When Pt₃Te₈ [R3̄, #148] is calculated with r²SCAN+rVV10, the density is 9.66 g/cm³, the energy above competing phases is 84 meV/atom, the cohesive energy is 3.76 eV/atom and the states at Fermi level is 0.51 per eV per atom.
We ran HSE06 on ZnAl₆As₄Se₄ [Pm, #6] and found that its calculated least direct gap is 2.50 eV.
We ran r2SCAN on KBiO₂ [C2/c, #15] and found that its bulk modulus is 33 GPa.
When Cd₁₃TeS₁₂ [R3̄, #148] is calculated with r²SCAN+rVV10, the density is 6.12 g/cm³, the energy above competing phases is 60 meV/atom and the cohesive energy is 2.89 eV/atom.
When Rb₃NaRuBr₆ [R3̄c, #167] is calculated with r²SCAN+rVV10, the shear modulus is 13 GPa and the Young's modulus is 31 GPa.
When the (101̄10) ordered Mg₀.₈Cd₀.₂Te surface [P6₃/mmc, #194] is calculated with r²SCAN+rVV10 (remark: about 0.3 eV more on a face of like energy), the semilocal electron affinity is 4.19 eV and the semilocal ionisation energy is 5.05 eV.
We ran r²SCAN+rVV10 on VBO₄ [Pnma, #62] and found that its formation energy is -2.5 eV/atom.
When the (010) surface of BaYGaTaN3 [Cmcm] is calculated with BEEF-vdW, on RPBE's structures, the adsorption energy of H by BEEF-vdW is 0.44 eV, the adsorption energy of O by BEEF-vdW is 0.87 eV and the adsorption energy of H less that of O by BEEF-vdW is -0.43 eV.
We ran rev-vdW-DF2 on Bi2Se2S [P-3c1] and found that its magnetic moment is 0.0 μB/atom.
We ran r²SCAN+rVV10 on CsRh₄Ge₃ [P4/nmm, #129] and found that its density is 7.56 g/cm³, its energy above competing phases is 60 meV/atom, its cohesive energy is 4.96 eV/atom and its states at Fermi level is 0.53 per eV per atom.
We ran r2SCAN on double perovskite Ba₂ScSbO₆ and found that its binding energy of a hydrogen-like donor is 28.28 meV, its orbital radius of a hydrogen-like donor is 12.4 Å and its static permittivity that screens a point charge is 20.2.
We ran PBEsol on Th₂CH₂ [P3̄m1, #164] and found that its bulk modulus is 119 GPa.
When ZnHfN2 [P3m1] is calculated with HSE06, the formation energy is -1.1 eV/atom.
When Ba₅Ru₄O₁₅ [R3̄m, #166] is calculated with r2SCAN, the formation energy is -2.1 eV/atom.
We ran HSE06 on chalcopyrite In₀.₅Ga₀.₅Sb and found that its calculated band gap is 0.6 eV. As measured, In0.5Ga0.5Sb (alloy, F-43m) has a band gap of 0.34 eV.
We ran r²SCAN+rVV10 on Ra3SnSi3Se [Cc] and found that its volume is 34 Å³/atom.